butter of arsenic (AsCl3) (space group R-3, No. 148), external pressure of 1.5 GPa
functional: rev-vdW-DF2
remark: without LO-TO splitting
top zone-centre optical mode: 357 cm⁻¹

LuTaO4 (space group Cmc21)
functional: HSE06+BSE
remark: doubtful
binding energy E_bind of the lowest momentum-direct exciton: 0.531 eV
optical gap (lowest bright exciton): 4.896 eV
refractive index at λ = 589 nm from the Bethe–Salpeter equation: 2.203

NbSe2Cl2, sheet, uniaxial strain of -1% in the sheet plane, transverse to the shortest primitive vector
functional: HSE12
calculated band gap: 2.51 eV

Ga4Sb3As7 (space group R3, No. 146), fixed Ga4Al3As7 cell
functional: PBEsol
calculated band gap: 0.00 eV